Calculations on Ag₃₂IrSc₃₁ (No. 229) with r2SCAN yield a volume of 19.7 Å³ per atom. Calculations on cubic CaTiO3 (Pm-3m) with HSE06 yield a calculated band gap of 3.43 eV. In experiments on CaTiO3 (Pnma), the band gap is 3.4 eV (ceramic, approximate). With HSE06, we obtain for AgAlCd₂Se₄ (No. 121) a calculated band gap of 1.86 eV. Calculations on the (101̄0) surface plane of Co₄FeTh (No. 187) with r2SCAN (remark: on the ThCo side of (10−10), with the saddle 0.27 eV below the gas) yield a barrier to splitting gaseous NH3 in r2SCAN of 0.00 eV. With HSE06+D3, we obtain for CuGaSnS4 (Imma) a net moment of 0.00 μB per atom. With r²SCAN+rVV10, we obtain for the (100) surface of Ba8HfTi7O24 (I4mm) (atoms: as cut) (remark: from the mean of two faces 2.6 eV apart) a semilocal ionisation energy of 4.54 eV and a semilocal electron affinity of 2.28 eV. With r²SCAN+rVV10, we obtain for BiS₆Sb₃ (No. 11) an energy of formation of -0.35 eV per atom. With HSE06, we obtain for LiNb₄O₃₂P₈Rb₃ (No. 1) a calculated band gap of 4.39 eV. With r2SCAN, we obtain for the Liᵢ defect in In₂O₉Sc₄ (No. 165) a volume that one added Li atom takes up of 8.0 Å³ and a change of the cell's net moment with one Li atom added of 0.00 μB. With r2SCAN, we obtain for the (2 1 0) surface plane of CInTb₃ (No. 221) a surface energy of 1.49 J/m². With r2SCAN, we obtain for the (1 1̄ 3) surface plane of N₄Sr₄Zr (No. 2) a surface energy of 0.89 J/m². With r²SCAN+U, we obtain for the (1 0 0) surface plane of CaCr₂O₄ (No. 227) an adsorption energy of H on an anion of 0.37 eV. Calculations on the (1 3 0) surface plane of Sc₃Te (No. 63) with r2SCAN yield a surface energy of 0.97 J/m². With r2SCAN, we obtain for MoAl15C8 (P3m1) a volume of 13.2 Å³ per atom. Calculations on the (101̄0) surface plane of Hg₃In₂S₃Se₃ (No. 146) with r²SCAN+rVV10 yield a surface energy of 0.36 J/m². With r²SCAN+rVV10, we obtain for the (0 1 1) surface plane of CdCu₂GeSe₂Te₂ (No. 42) a surface energy of 0.52 J/m². Calculations on Mg2TeSe (R3m) with r²SCAN+rVV10 yield a largest longitudinal piezoelectric stress coefficient of 0.25 C/m², a largest longitudinal piezoelectric strain coefficient of 5.2 pC/N, a largest longitudinal piezoelectric voltage coefficient of 81.5 mV m/N, a largest piezoelectric shear coefficient of 8.5 pC/N, a hydrostatic piezoelectric coefficient of 0.5 pC/N and a largest coupling of a longitudinal thickness vibration of 1.3 %. With r²SCAN+rVV10, we obtain for the (100) surface of K2SnBi (Pbcm) a work function of 1.51 eV. Calculations on Ni3AlO6 (P21/m) with r²SCAN, with faces that a learned potential relaxed and DFT didn't yield a formation energy of a 5 nm particle, from slabs that a learned potential relaxed and DFT didn't of -1.446 eV per atom. With r²SCAN+rVV10, we obtain for the (311) surface of Zr5N2 (C2/c) a work function of 3.39 eV. Calculations on AsGaSZn (No. 160) with HSE06 yield a calculated band gap of 1.84 eV. With r2SCAN, we obtain for BF₈Sb (No. 14) a shear modulus of 5 GPa and a Young's modulus of 12 GPa. With r2SCAN, we obtain for the (3 2 1) surface plane of BaHg (No. 221) a work function of 2.43 eV. With r²SCAN+D4, we obtain for the (011̄5) surface plane of Ag₂F₆Pt (No. 148) a surface energy of 0.30 J/m².